Relaxed structures from a DFT study of randomly placed Al vacancies in CoAl (Pm-3m); 6.1 per 100 lattice sites, or 12% of the Al sites, begun with parallel moments

They can include metastable forms, forms that only their symmetry keeps from distorting, and reference structures, such as a clean host or a free molecule. Many lattices were held, and may come from another functional. Learned potentials proposed many of the starting structures, and made any amorphous part.

A periodic cell (93 Al and 106 Co atoms, net moment 1.2 μB), relaxed in PBEsol with the lattice free:
199
Lattice="-0.0129 -11.1684 5.5845 2.7858 -5.5765 -11.16 13.9742 2.8079 2.7915" pbc="T T T"
Co 2.799 -5.568 -11.088
Co 2.819 -8.363 -8.393
Co 5.592 -8.37 -8.447
Co 2.821 -5.562 -8.434
Co 5.582 -5.562 -8.423
Co 8.376 -5.541 -8.402
Co 11.152 -5.542 -8.352
Al 4.256 -9.864 -7.032
Al 6.96 -9.797 -7.03
Al 4.214 -6.963 -7.046
Al 6.964 -6.972 -7.006
Al 9.723 -6.962 -6.981
Al 12.546 -6.96 -6.969
Al 6.964 -4.168 -6.983
Al 4.241 -4.149 -6.977
Al 9.702 -4.125 -6.952
Al 12.563 -4.148 -6.965
Al 15.383 -4.137 -6.967
Co 2.788 -13.95 -5.565
Co 5.564 -13.85 -5.581
Co 5.584 -11.256 -5.588
Co 8.342 -11.275 -5.6
Co 2.808 -11.184 -5.613
Co 11.131 -11.172 -5.61
Co 2.821 -8.371 -5.605
Co 5.587 -8.39 -5.594
Co 8.35 -8.393 -5.602
Co 11.122 -8.377 -5.597
Co 13.948 -8.37 -5.567
Co 2.811 -5.575 -5.583
Co 5.612 -5.573 -5.568
Co 8.326 -5.557 -5.558
Co 11.144 -5.556 -5.569
Co 13.948 -5.569 -5.567
Co 2.795 -2.803 -5.564
Co 11.145 -2.762 -5.565
Co 13.964 -2.743 -5.587
Co 5.703 -2.779 -5.47
Co 8.248 -2.771 -5.467
Al 4.177 -15.323 -4.194
Al 6.96 -15.266 -4.23
Al 4.173 -12.559 -4.189
Al 9.764 -12.555 -4.2
Al 12.536 -12.538 -4.165
Al 6.978 -9.857 -4.215
Al 4.203 -9.802 -4.203
Al 9.733 -9.798 -4.182
Al 12.539 -9.793 -4.17
Al 15.414 -9.789 -4.19
Al 4.206 -6.978 -4.191
Al 6.982 -6.987 -4.174
Al 9.737 -6.977 -4.177
Al 12.53 -6.986 -4.172
Al 15.394 -6.963 -4.202
Al 1.403 -4.194 -4.181
Al 4.237 -4.178 -4.18
Al 9.717 -4.154 -4.175
Al 15.388 -4.151 -4.213
Al 12.555 -4.135 -4.179
Al 15.393 -1.389 -4.24
Al 12.52 -1.33 -4.172
Al 9.714 -1.36 -4.136
Co 5.671 -2.789 -2.855
Co 8.193 -2.766 -2.916
Co 2.782 -13.957 -2.785
Co 5.613 -13.894 -2.816
Co 8.329 -13.908 -2.823
Co 11.135 -13.94 -2.758
Co 13.962 -13.917 -2.757
Co 2.786 -11.158 -2.772
Co 5.592 -11.198 -2.793
Co 8.368 -11.17 -2.775
Co 13.98 -11.173 -2.77
Co 2.805 -8.383 -2.792
Co 5.582 -8.394 -2.791
Co 8.367 -8.411 -2.775
Co 11.125 -8.398 -2.776
Co 13.966 -8.367 -2.8
Co 2.81 -5.583 -2.785
Co 5.602 -5.574 -2.807
Co 8.325 -5.552 -2.799
Co 11.151 -5.558 -2.786
Co 13.966 -5.567 -2.8
Co 2.784 -2.796 -2.791
Co 13.975 -2.76 -2.788
Co 11.144 -2.746 -2.774
Co 11.108 -11.139 -2.745
Al 6.978 -12.537 -1.371
Al 9.71 -12.544 -1.357
Al 12.562 -12.526 -1.38
Al 4.216 -9.795 -1.352
Al 6.986 -9.778 -1.371
Al 12.542 -9.77 -1.388
Al 15.369 -9.791 -1.395
Al 1.434 -6.975 -1.351
Al 4.199 -6.988 -1.35
Al 6.953 -6.971 -1.359
Al 9.745 -6.989 -1.413
Al 12.55 -6.983 -1.394
Al 15.386 -6.981 -1.411
Al 4.208 -4.157 -1.369
Al 6.94 -4.194 -1.371
Al 12.559 -4.159 -1.393
Al 15.379 -4.175 -1.398
Al 9.718 -4.103 -1.438
Al 4.194 -1.397 -1.414
Al 6.983 -1.393 -1.394
Al 12.537 -1.369 -1.382
Al 4.204 -12.573 -1.347
Al 1.413 -9.758 -1.334
Al 1.433 -4.192 -1.344
Al 1.4 -1.38 -1.321
Co 8.449 0.035 -0.102
Co 11.098 0.04 -0.071
Co 2.781 -11.154 0.046
Co 13.972 -11.162 0.003
Co 8.378 -11.135 0.016
Co 11.1 -11.121 -0.017
Co 8.406 -8.406 -0.026
Co 11.134 -8.399 -0.019
Co 13.974 -8.358 0
Co 8.39 -5.573 -0.003
Co 11.153 -5.569 -0.01
Co 13.976 -5.576 -0.002
Co 5.565 -2.787 0.043
Co 8.389 -2.764 -0.015
Co 11.143 -2.768 -0.016
Co 13.985 -2.773 0.017
Co 2.795 0.005 0.022
Co 5.576 0.019 -0.011
Co 13.998 0.014 0.008
Co 5.623 -11.179 0.08
Co 2.808 -8.379 0.072
Co 5.578 -8.367 0.053
Co 2.891 -5.578 0.09
Co 5.495 -5.584 0.113
Co 2.81 -2.777 0.06
Al 4.207 -12.556 1.416
Al 1.389 -12.534 1.407
Al 9.751 -9.752 1.445
Al 12.543 -9.772 1.425
Al 15.366 -9.754 1.409
Al 4.179 -9.73 1.448
Al 1.389 -6.987 1.389
Al 7.022 -7.012 1.412
Al 9.768 -6.997 1.407
Al 12.545 -7 1.403
Al 1.407 -4.176 1.387
Al 6.973 -4.18 1.387
Al 9.758 -4.174 1.4
Al 12.566 -4.175 1.39
Al 4.176 -1.386 1.388
Al 7.004 -1.358 1.363
Al 9.766 -1.361 1.36
Al 12.547 -1.342 1.379
Al 9.774 1.447 1.363
Al 12.576 1.43 1.383
Al 7.032 -9.811 1.469
Co 2.951 -5.615 2.574
Co 5.431 -5.639 2.591
Co 2.714 -8.344 2.741
Co 2.756 -11.151 2.786
Co 5.605 -11.178 2.795
Co 13.974 -11.164 2.808
Co 11.15 -8.374 2.842
Co 5.598 -8.291 2.777
Co 13.983 -8.349 2.81
Co 0.015 -5.614 2.788
Co 8.368 -5.596 2.795
Co 11.174 -5.57 2.793
Co 13.973 -5.584 2.793
Co 5.568 -2.797 2.752
Co 8.36 -2.778 2.8
Co 11.165 -2.772 2.797
Co 13.951 -2.773 2.783
Co 11.158 0.022 2.807
Co 13.97 0.024 2.808
Co 11.074 -11.138 2.898
Co 8.39 -8.363 2.884
Co 8.536 -11.151 3.037
Al 4.138 -7 4.118
Al 6.898 -4.296 4.143
Al 1.411 -9.724 4.202
Al 4.166 -9.734 4.171
Al 6.937 -9.691 4.198
Al 12.556 -9.746 4.205
Al 9.767 -6.973 4.196
Al 12.615 -6.962 4.211
Al 9.754 -4.19 4.188
Al 12.585 -4.191 4.197
Al 12.586 -1.382 4.2
Co 8.383 -8.343 5.522
Co 11.159 -8.352 5.569
Co 5.557 -8.269 5.568
Co 14.013 -8.34 5.574
Co 11.171 -5.574 5.586
Co 14.037 -5.583 5.574
Al 6.986 -9.737 6.93
Al 12.601 -6.984 7.015

A periodic cell (93 Al and 106 Co atoms, net moment 1.2 μB), relaxed in PBEsol with the lattice free:
199
Lattice="-2.7841 5.5734 -11.1725 2.7917 -11.1616 -5.5955 -13.9522 -2.7916 0.0055" pbc="T T T"
Al -6.968 -6.961 -15.492
Al -12.517 -6.981 -15.387
Al -9.694 -6.972 -15.417
Al -4.246 -6.972 -15.409
Al -1.445 -4.152 -15.353
Al -6.961 -4.163 -15.338
Al -4.217 -4.179 -15.341
Co -8.246 -8.364 -14.021
Co -11.161 -8.345 -13.976
Co -11.149 -5.655 -13.953
Co -13.908 -5.616 -13.954
Co -8.292 -5.631 -13.961
Co -5.633 -5.626 -13.956
Co -2.825 -5.607 -13.97
Co 0.005 -5.55 -13.981
Co -13.917 -2.814 -13.944
Co -11.106 -2.796 -13.911
Co -8.387 -2.787 -13.917
Co -5.508 -2.713 -13.936
Co -2.913 -2.705 -13.95
Al -12.533 -9.702 -12.571
Al -9.731 -9.723 -12.581
Al -9.7 -7.015 -12.61
Al -4.258 -7.014 -12.604
Al -1.391 -6.967 -12.595
Al -12.506 -4.253 -12.556
Al -9.736 -4.251 -12.562
Al -6.97 -4.208 -12.561
Al -4.217 -4.199 -12.577
Al -1.419 -4.165 -12.604
Al -15.359 -1.419 -12.581
Al -7.001 -1.366 -12.556
Al -1.405 -1.416 -12.586
Al -4.252 1.387 -12.599
Al -12.491 -1.363 -12.545
Co -5.595 -8.367 -11.179
Co -2.796 -8.369 -11.198
Co 0.005 -8.362 -11.199
Co -11.156 -8.295 -11.196
Co -8.329 -8.299 -11.167
Co -11.141 -5.711 -11.196
Co -8.32 -5.702 -11.178
Co -13.932 -5.619 -11.205
Co -5.604 -5.644 -11.177
Co -2.816 -5.611 -11.187
Co -0.005 -5.553 -11.205
Co -13.921 -2.802 -11.189
Co -11.104 -2.794 -11.202
Co -8.413 -2.783 -11.205
Co -5.57 -2.767 -11.21
Co -2.84 -2.775 -11.207
Co -13.93 0.021 -11.191
Co -8.412 0.046 -11.238
Co -5.581 0 -11.241
Co -2.81 -0.019 -11.214
Co -11.113 0.101 -11.232
Co -11.141 2.695 -11.219
Co -8.367 2.717 -11.198
Co -13.904 2.758 -11.199
Co -5.618 2.77 -11.183
Co -2.803 2.802 -11.192
Al -9.766 -1.323 -9.856
Al -4.182 -9.767 -9.755
Al -12.557 -9.746 -9.784
Al -9.757 -9.678 -9.802
Al -12.547 -6.985 -9.79
Al -1.409 -6.985 -9.778
Al -9.75 -4.284 -9.828
Al -12.509 -4.213 -9.813
Al -6.989 -4.185 -9.819
Al -4.214 -4.2 -9.807
Al -1.42 -4.174 -9.813
Al -15.336 -1.399 -9.815
Al -12.507 -1.366 -9.811
Al -7.004 -1.373 -9.821
Al -4.211 -1.378 -9.835
Al -1.388 -1.412 -9.819
Al -15.333 1.411 -9.781
Al -12.506 1.41 -9.775
Al -7.026 1.373 -9.823
Al -4.201 1.388 -9.813
Al -4.214 4.205 -9.801
Al -6.976 -9.751 -9.747
Al -6.953 -7.02 -9.725
Al -4.2 -7.04 -9.723
Co -11.163 -11.156 -8.381
Co -8.365 -8.378 -8.357
Co -0.031 -8.369 -8.386
Co -11.161 -8.35 -8.378
Co -11.138 -5.621 -8.386
Co -8.365 -5.604 -8.388
Co -5.572 -5.572 -8.36
Co -2.802 -5.569 -8.385
Co -0.027 -5.562 -8.385
Co -13.935 -2.798 -8.396
Co -11.129 -2.797 -8.403
Co -8.381 -2.79 -8.402
Co -5.586 -2.782 -8.394
Co -2.811 -2.784 -8.389
Co -0.01 -2.793 -8.379
Co -13.942 0 -8.376
Co -11.12 0.023 -8.382
Co -8.4 0.015 -8.388
Co -5.589 -0.001 -8.391
Co -2.791 -0.008 -8.4
Co -8.466 2.783 -8.423
Co -5.586 2.782 -8.397
Co -2.781 2.787 -8.398
Co -8.344 -11.118 -8.347
Co -5.579 -11.062 -8.277
Co -2.773 -8.447 -8.31
Co -5.575 -8.5 -8.244
Al -9.744 -12.548 -6.983
Al -9.745 -9.752 -6.983
Al 1.308 -9.748 -6.988
Al -12.569 -6.991 -6.956
Al -9.747 -6.994 -6.995
Al -6.972 -7.011 -6.976
Al -4.18 -7.019 -6.976
Al -1.401 -6.986 -6.977
Al 1.377 -6.971 -6.983
Al -12.529 -4.2 -6.993
Al -9.749 -4.201 -6.984
Al -6.969 -4.175 -6.974
Al -1.421 -4.174 -6.952
Al -12.527 -1.388 -6.995
Al -9.754 -1.388 -6.985
Al -6.98 -1.392 -6.975
Al -4.197 -1.396 -6.954
Al -1.407 -1.399 -6.968
Al -9.77 1.429 -6.966
Al -6.999 1.396 -6.994
Al -4.191 1.389 -6.989
Al -1.394 1.387 -6.982
Al -4.18 -4.192 -6.944
Co -2.756 -8.562 -5.769
Co -5.56 -11.004 -5.733
Co -2.802 -11.005 -5.719
Co -5.597 -8.478 -5.664
Co -11.165 -11.158 -5.59
Co -8.328 -11.124 -5.623
Co -0.064 -11.118 -5.603
Co 2.768 -11.136 -5.612
Co -11.161 -8.38 -5.553
Co -8.329 -8.406 -5.59
Co -0.095 -8.357 -5.581
Co -11.146 -5.597 -5.562
Co -8.349 -5.583 -5.575
Co -5.573 -5.598 -5.582
Co -2.766 -5.632 -5.566
Co -0.035 -5.596 -5.561
Co -13.938 -2.795 -5.568
Co -11.138 -2.796 -5.571
Co -8.362 -2.782 -5.556
Co 0 -2.776 -5.56
Co -13.936 -0.005 -5.578
Co -11.151 -0.003 -5.566
Co -8.365 -0.005 -5.562
Co -5.575 -0.006 -5.571
Co -2.813 -0.008 -5.578
Co -5.548 -2.776 -5.531
Co -2.837 -2.778 -5.535
Al -9.728 -9.774 -4.165
Al -6.956 -9.8 -4.16
Al -4.164 -7.059 -4.238
Al -9.72 -6.995 -4.163
Al -6.95 -6.996 -4.154
Al 1.355 -7.001 -4.177
Al -12.541 -4.186 -4.161
Al -6.943 -4.187 -4.154
Al -1.42 -4.2 -4.168
Al -4.201 1.374 -4.179
Al -1.419 1.392 -4.174
Al -12.572 -7.003 -4.141
Al -4.14 -4.291 -4.087
Al -9.735 -4.213 -4.123
Al -12.519 -1.384 -4.146
Al -9.728 -1.366 -4.128
Al -1.481 -1.386 -4.149
Al -6.901 -1.344 -4.081
Co -2.543 -5.882 -2.801
Co -0.084 -5.653 -2.784
Co -11.144 -5.586 -2.76
Co -5.58 -5.634 -2.759
Co -13.963 -2.782 -2.778
Co -11.119 -2.813 -2.759
Co -8.379 -2.808 -2.767
Co -5.473 -2.789 -2.816
Co -2.873 -2.784 -2.785
Co -0.018 -2.768 -2.785
Co -2.889 0.017 -2.78
Co -8.337 -5.589 -2.735
Co -5.555 0.2 -2.592
Al -6.916 -4.167 -1.453
Al -12.532 -4.179 -1.392
Al -9.734 -1.399 -1.377
Al -6.954 -1.4 -1.407
Al -4.219 -1.401 -1.387
Al -1.454 -1.378 -1.401
